{"compound": "step RuCl₄* → RuCl₃* + Cl* on I-precovered CsCl-type RuSi(110) (Ru/Si termination, 4.1 I nm⁻²)", "system": "A = 0.97 nm²", "method": "r2SCAN+rVV10//rev-vdW-DF2", "remark": "the same calculation in rev-vdW-DF2 missed its lab check on clean surfaces' barriers; the saddle has no imaginary mode on a rigid slab; the layer rearranges into a higher form than its reference, and a lower one may exist; may be bound too weakly, as this method favours another spin", "transition-state energy relative to the gas-phase reactant [eV]": -2.37, "change in transition-state energy from the clean surface, with both energies relative to the gas [eV]": 1.88}
{"compound": "TaSi₂(101̄2) surface reaction SiH₂Cl₂* → SiH₂Cl* + Cl* (Si-terminated slab, 11.8 at./nm² of preadsorbed Si)", "system": "A = 1.53 nm²", "method": "rev-vdW-DF2", "remark": "this method missed its lab check on clean surfaces' barriers; it binds differently on the clean surface", "change in transition-state energy from the clean surface, with both energies relative to the gas [eV]": 0.76}
{"compound": "the reaction AlCl3* → AlCl2* + Cl* on Al/Sc-terminated Al3Sc(111) precovered with 5.2 I per nm²", "system": "1.16 nm² cell", "method": "optB88-vdW//rev-vdW-DF2", "remark": "the same calculation in rev-vdW-DF2 missed its lab check on clean surfaces' barriers; the saddle has no imaginary mode on a rigid slab; the layer rearranges into a higher form than its reference, and a lower one may exist", "transition-state energy relative to the adsorbed reactant [eV]": 0.43}
{"compound": "monoclinic Ga₂O₃", "system": "Ir atom occupying a Ga lattice site, 0 charge state, on the gallium site with 6 oxygen neighbors between 1.94 and 2.07 Å", "method": "DFT-r2SCAN", "average net Bader charge of 2 oxygen atoms at a distance of 2.0 Å from the defect centre [e]": -1.21, "average net Bader charge of 4 oxygen atoms at a distance of 2.1 Å from the defect centre [e]": -1.20, "average net Bader charge of 4 gallium atoms at a distance of 3.1 Å from the defect centre [e]": 1.99, "Bader charge on a single Ga atom at 3.3 Å from the defect centre [e]": 1.91, "average net Bader charge of 3 gallium atoms at a distance of 3.4 Å from the defect centre [e]": 1.91, "Bader charge on a single O atom at 3.4 Å from the defect centre [e]": -1.29}
{"compound": "gaseous Si(SH)2", "system": "name: bis(sulfanyl)silicon", "method": "binary-encounter-Bethe (BEB) theory on G0W0 levels//ωB97X-D3(BJ)", "remark": "this method missed its lab check", "total electron-impact ionization cross section at the peak [Å²]": 12.4}
{"compound": "reaction Mo((CH3)3CN)2(N(CH3)2)2* → Mo((CH3)3CN)2(CH3NCH2)(N(CH3)2)* + H* on Si-terminated Mo5Si3(110)", "method": "harmonic transition-state theory on optB88-vdW//rev-vdW-DF2", "remark": "the same calculation in rev-vdW-DF2 missed its lab check on barriers", "log10 of the rate constant of the forward reaction in s⁻¹ at 200 °C": -0.2, "log10 of the rate constant of the forward reaction in s⁻¹ at 300 °C": 1.7, "log10 of the rate constant of the forward reaction in s⁻¹ at 400 °C": 3.0, "log10 of the reverse reaction rate per site in s⁻¹ at unit coverages and 300 °C": 2.9, "log10 γ at 300 °C, γ = reaction probability per gas-surface collision": -0.7}
{"compound": "ZnF2(110)", "system": "ligand transfer F* + SnCl4 → Cl* + SnFCl3, which hands Cl to a top Zn atom (originally bonded to 5 F), 1.65 nm² cell", "method": "RPBE//r2SCAN+rVV10", "remark": "r2SCAN+rVV10 missed its lab check on barriers; a higher saddle may lie on the way", "intrinsic barrier from the adsorbed state [eV]": 0.11, "ETS − E_separated reactants [eV]": 0.54, "ETS − E_products(ads) [eV]": 0.01}
{"compound": "a-GaZnO (Ga:Zn = 1:2)", "system": "O atom (bonded to 3 Zn; 3.88 Å from the defect) at interstitial H (charge -1; as a hydroxyl; nearest metals Ga at 2.5 Å, Zn at 2.6 Å, Zn at 2.7 Å, Zn at 2.8 Å and Ga at 2.8 Å)", "method": "HSE06 on r2SCAN geometries", "remark": "such values missed their lab check; a learned potential made the glass; metals trap two of the electrons, and in HSE06 such forms are almost never as stable as charge +1", "oxygen-17 quadrupolar coupling C_Q [MHz]": 4.04}
{"compound": "the reaction HBr* → Br* + H* on Mo(321) precovered with 7.2 Br per nm²", "system": "1.11 nm² cell", "method": "harmonic transition-state theory on r2SCAN+rVV10//rev-vdW-DF2", "remark": "the same calculation in rev-vdW-DF2 missed its lab check on clean surfaces' barriers; any barrier to entering the layer is left out; the saddle is mainly another motion than the bond's breaking", "log10(reaction probability per collision from the gas) at 300 °C, site blocking by the layer ignored": -0.2}
{"compound": "interstitial-type H defect near the interface of an orthorhombic HfO₂(100) layer on non-crystalline SiO₂", "system": "site 4.0 Å deep in the orthorhombic HfO₂ from interface 2, bound to 1 O (charge +1) or to 3 Hf (charge -2)", "method": "DFT-HSE06", "remark": "one site in one model; a metastable level; the H stays a proton, with its electrons on the stack's own atoms; this method missed its lab check", "(0/-1) charge transition level above the a-SiO₂ VBM [eV]": 2.75, "trap depth below the conduction band of amorphous SiO₂, 0/-1 transition [eV]": 4.72}
{"compound": "α-cristobalite SiO2(101) with 4.9 single silanols per nm²", "system": "band of the symmetric C-H stretch of CH3 bonded to Si (3 modes per cell) at the reacting site before the step O-SiMe3* + ZnEt2 → O-ZnEt* + SiMe3Et (earlier: SiMe3(NMe2) binds at O-H and loses NMe2 as HNMe2), 1.6 nm² cell", "method": "rev-vdW-DF2", "remark": "not checked against measurements", "IR intensity per cell from the dynamic dipole normal to the surface [km/mol]": 2.5}
{"compound": "HfO2", "space_group": "Pca21", "system": "Sc on Hf's site, net spin 1 μB at charge 0 and 0 μB at charge -1", "method": "DFT-r2SCAN", "remark": "the same atoms are lower as another defect; such values missed their lab check", "ħω_eff, charge state q = 0, along the 0/-1 configuration coordinate [meV]": 23, "energy released on relaxing charge state -1 from the equilibrium geometry of charge state 0 to its own [eV]": 0.93, "Huang-Rhys parameter for charge state -1, from the relaxed geometry of charge state 0": 23, "ħω_eff, charge state q = -1, along the 0/-1 configuration coordinate [meV]": 33, "emission FWHM at 0 K for electron capture in charge state 0 [eV]": 0.53}
{"compound": "orthorhombic GeSe", "system": "Pd atom occupying a Ge lattice site, μi = μi(pure element) for every species", "method": "rev-vdW-DF2 with HSE06 band edges", "remark": "not checked against measurements", "formation energy for EF in the middle of the band gap [eV]": 0.78, "favored charge state for the Fermi level at the gap center [e]": -2}
{"compound": "the reaction Si2H6* + Cl* → SiH3SiH2* + HCl* on Si-terminated tetragonal MoSi2(112) precovered with 8.1 Cl per nm²", "system": "1.24 nm² cell", "method": "rev-vdW-DF2", "remark": "this method missed its lab check on clean surfaces' barriers; the layer has a lower arrangement that the search missed; the barrier may be too high, as the path starts above the reactants' lowest state; the surface itself rearranges; the layer rearranges into a higher form than its reference, and a lower one may exist; may include a further rebuilding of the surface", "change in transition-state energy from the clean surface, with both energies relative to the gas [eV]": 1.73}
{"compound": "amorphous InGaZnO₄ slab bearing 6.9 OH per square nanometer of surface", "system": "band of the bend of OH bonded to Ga and In (the lower in wavenumber of 2 such; one mode per cell) at the reacting site after the step O-H* + HfCl4 → O-HfCl3* + HCl, simulation cell of 1.2 nm²", "method": "DFT-PBEsol", "remark": "not checked against measurements; one small patch, and a learned potential made the glass; the product may have lower forms; rough, from few k-points", "in-plane IR intensity per cell (x + y) [km/mol]": 100}
{"compound": "CO adsorbed on bare NiO(100)", "system": "coverage 0.73 per nm², intact", "method": "r2SCAN+rVV10", "remark": "no Hubbard U", "q_ads (Bader, net) [e]": -0.06, "shift in the local vacuum level above the surface upon adsorption [eV]": -0.03, "modulus of the adsorbate's Hirshfeld-projected spin magnetic moment [μB]": 0.02}
{"compound": "YPtGe₂", "space_group": "Immm, orthorhombic", "system": "r2SCAN-relaxed structure, a < b < c", "method": "r2SCAN + spin-orbit coupling", "product of bulk resistivity and electron mean free path for current along a, with constant mean free path [×10⁻¹⁶ Ω m²]": 19.5, "resistivity–mean free path product for transport along b, constant-λ approximation [×10⁻¹⁶ Ω m²]": 51.6, "resistivity–mean free path product for transport along c, constant-λ approximation [×10⁻¹⁶ Ω m²]": 26.9, "ratio λ/⟨σ⟩ of mean free path to direction-averaged conductivity (constant λ) [×10⁻¹⁶ Ω m²]": 27.8}
{"compound": "Ti₂AlC", "space_group": "P6₃/mmc, hexagonal", "system": "He diffusing interstitially, along [001], the slowest diffusion direction", "method": "RPBE + harmonic transition-state theory on rescaled r2SCAN geometries and vibrations", "remark": "not checked against measurements", "log10 of the diffusion coefficient in m²/s at 100 °C": -58.7, "log10 of the diffusion coefficient in m²/s at 400 °C": -35.1, "log10 of the diffusion coefficient in m²/s at 800 °C": -24.2, "diffusion activation energy Q (from the slope of the Arrhenius plot at 400 °C) [eV]": 3.91, "base-10 logarithm of the Arrhenius prefactor for diffusion in m²/s at 400 °C": -5.9}
{"compound": "4H-SiC", "system": "Zn atom occupying a Si lattice site, h configuration on the Si sublattice, M(q = -1) = 1 μ_B, M(q = -2) = 0 μ_B", "method": "DD-r2SCAN", "(−1/−2) level relative to the valence band maximum [eV]": 1.42, "(−1/−2) level's depth below the conduction band minimum [eV]": 2.09}
{"compound": "a Si dangling bond (backed by three O) with Sb in place of the Si near the interface of SiO2 on Si(110)", "system": "4.3 Å into the amorphous SiO2 from interface 2", "method": "HISS", "remark": "one site in one model; not checked against measurements", "passivation reaction energy (negative if exothermic) exchanging atoms with rhombohedral Sb and Si (Fermi level at mid-gap of Si) [eV]": 2.23}
{"compound": "BaTiO₃(1 1 0)", "space_group": "P4mm, tetragonal", "system": "tetragonal perovskite structure, 16.8 Å slab, a cut that shares one atomic plane's atoms between the two sides, with O outermost on both sides, reconstructed in a cell of 6.96 × 6.96 Å at 107°, for the O atom 0.47 Å below the outermost atom", "method": "DFT-r2SCAN", "remark": "in r2SCAN the structure is unstable, or nearly so, even before it's strained; may depend on the slab's thickness", "partial charge from Bader analysis [e]": -1.20, "d_min(O-Ti) [Å]": 1.738}
{"compound": "bilayer of α-In2Se3-type Ga2Te3 (fourfold side up) on α-In2Se3-type Ga2Te3 (fourfold side down) in AbBcA CaBbC stacking", "system": "site letters run upward through the stack, cations lowercase and anions uppercase", "method": "r2SCAN+rVV10", "remark": "not checked against measurements; a layer's own planes slip at some shifts, so it may keep its form only by symmetry", "VBM vs. upper vacuum level (at 0.30 of Γ→M) [eV]": -4.473, "wavefunction weight on layer 1 from the bottom at the valence band edge Ev [%]": 50, "wavefunction weight on layer 2 from the bottom at the valence band edge Ev [%]": 50, "CB edge position (M point) vs. top vacuum level [eV]": -4.311, "share of the CBM partial charge density in layer 1 from the bottom [%]": 50, "share of the CBM partial charge density in layer 2 from the bottom [%]": 50}
{"compound": "pristine Ta(110)", "system": "ordered monolayer of the phosphonic acid C18H39O3P (R-PO(OH)2 → RPO3* + H2, R = octadecyl), surface density 5.21 molecules per nm², 2 in each cell", "method": "rev-vdW-DF2", "remark": "this kind of calculation missed its lab check; such changes were mostly too negative", "work function change upon coating [eV]": -2.93}
{"compound": "ferroelectric o-phase (Pca21) HfO₂ (001) layer between two grounded Ti-terminated TiN (111) contacts", "system": "8 cation planes thick, rock-salt TiN strained to fit the film, abrupt single-domain model, polarization counted from cubic fluorite, with 1/2 O added and 1/2 H added for each outermost cation at its top interface, polarized toward the top interface, at the interface that the polarization points toward", "method": "r2SCAN+rVV10", "remark": "not checked against measurements", "interplanar distance from the film's interfacial cation layer to the nearest electrode plane [Å]": 2.70, "rumpling of the electrode's first atomic plane [Å]": 0.24, "Q_Bader/A of the electrode's nearer half [e/nm²]": 7.63, "mean Bader charge on the outermost hydrogen atoms of the film [e]": -0.69, "mean Bader charge on the outermost oxygen atoms of the film [e]": -1.33, "height of the film's outermost H atom relative to its last cation plane [Å]": 1.76}
{"compound": "an extra P atom in amorphous Ru50Ta50", "system": "relaxed from the largest voids, mean over sites", "method": "DFT-r2SCAN", "remark": "this method missed its lab check; a learned potential made the glass; single hops understate the barrier to diffusion", "lowest barrier for a single hop [eV]": 1.13}
{"compound": "reaction Ir(C2H4)2(Cp)* → Ir(C2H4)(Cp)* + C2H4* on Ir(211)", "method": "rev-vdW-DF2", "remark": "this method missed its lab check; an adsorbate's ring lies on the surface, and has nearly left its metal; it probably has a faster way to split; only an estimate, as no saddle converged; further bonds break past the saddle", "transition-state energy relative to the adsorbed reactant [eV]": 0.29}
{"compound": "C", "space_group": "Fd3̄m, cubic", "system": "Pd substitutional, charge -1, spin 3/2, about Td symmetry, nucleus: C with 4 C at 1.52 to 1.54 Å, 5.06 Å from the atom with the most spin, mean of 12 alike", "method": "DFT-HSE06", "principal ¹³C hyperfine coupling constant of smallest magnitude [MHz]": 1.42, "intermediate-magnitude principal value of the ¹³C hyperfine tensor [MHz]": 1.51, "A(¹³C) principal value (largest in magnitude) [MHz]": 2.57, "core-polarization correction to the ¹³C Fermi-contact hyperfine coupling [MHz]": -0.26}
{"compound": "wurtzite AlN", "system": "complex of a Sc atom occupying an Al lattice site and a Zr atom occupying an Al lattice site, charge 0, spin 1/2, about C1 symmetry, nucleus: Al with 4 N at 1.84 to 1.91 Å, 5.35 Å from the atom with the most spin", "method": "DFT-HSE06", "aluminum-27 nuclear quadrupole coupling eQV_zz/h [MHz]": 3.07, "asymmetry parameter of the electric-field-gradient (EFG) tensor": 0.45, "local spin population from Voronoi analysis [electrons]": 0.005, "atomic s spin population ρs (PAW sphere) [electrons]": 0.002, "local p-channel spin population (PAW-sphere projection) [electrons]": 0.001, "d-orbital spin population in the atom's PAW sphere [electrons]": 0.001}
{"compound": "a-InGaO (In:Ga = 2:1)", "system": "In atom (bonded to 5 O at 2.06 to 2.22 Å), defect-free quenched configuration #5", "method": "DFT-r2SCAN", "remark": "such values missed their lab check, which had only other elements; a learned potential made the glass", "¹¹⁵In quadrupolar coupling constant C_Q [MHz]": 161, "EFG tensor asymmetry": 0.55}
{"compound": "ZrSi₂", "space_group": "Cmcm, orthorhombic", "system": "vacancy-mediated migration of Sb, on Si's site, paired with a Si vacancy, axes c < a < b", "method": "RPBE on r2SCAN geometries", "remark": "the same calculation in r2SCAN missed its lab check", "activation energy of diffusion at a fixed vacancy concentration [eV]": 0.70}
{"compound": "NiSi2", "space_group": "Fm-3m", "system": "Fe migration by the vacancy mechanism, on Ni's site, paired with a vacancy of Ni", "method": "DFT-r2SCAN", "Bader charge of Fe in the lowest-energy configuration [e]": -0.79, "magnetic moment of the iron atom in the minimum-energy configuration [μB]": 0, "defect-induced volume change upon relaxation, lowest-energy state [Å^3]": -11.0, "shortest Fe-Si distance in the lowest-energy state [Å]": 2.30}
{"compound": "freestanding ZrO₂ membrane with (101) faces and 8 cation layers, derived from the polar oIII polymorph (Pca2_1)", "system": "polar axis along c, 3 H₂O adsorbed on each surface per 37 Å² cell", "method": "r2SCAN+rVV10", "remark": "not checked against measurements; includes the effect of the field from its faces' net charge; it may have no barrier to the lower form; only metastable", "slab energy in excess of the bulk crystal and free H₂O at 0 K, divided by the total area of both surfaces [J/m2]": 0.056, "E_rel w.r.t. monoclinic P21/c bulk and H₂O(g) at 0 K [meV per cation]": 51.0, "energy relative to the most stable structure found for this film [meV per cation]": 88}